DFT results

Calculations on an O atom (of a hydroxyl; neighbours In at 2.09 Å (which has 5 O), Zn at 2.09 Å (4 O), In at 2.27 Å (6 O); H at 1.001 Å; 1.0 Å from the defect) at interstitial H (charge +1; as a hydroxyl; nearest metals In at 2.4 Å, In at 2.7 Å, Zn at 2.8 Å, Ga at 2.8 Å and In at 2.9 Å) in amorphous InGaZnO4 (1 eV broadening, energy scale calibrated to ZnO's measured peak) with LAK with a full core hole on r2SCAN geometries (remark: such values missed their lab check; a learned potential made the glass) yield an onset of the O K-edge absorption (where the cross-section reaches 0.25 Mb) of 533.46 eV, a centroid of the O K-edge absorption (over 528 to 548 eV) of 539.50 eV, a peak energy of the O K-edge absorption (1st of 4 peaks) of 537.3 eV, a peak energy of the O K-edge absorption (2nd of 4 peaks) of 538.7 eV, a peak energy of the O K-edge absorption (3rd of 4 peaks) of 542.5 eV and a peak energy of the O K-edge absorption (4th of 4 peaks) of 546.5 eV.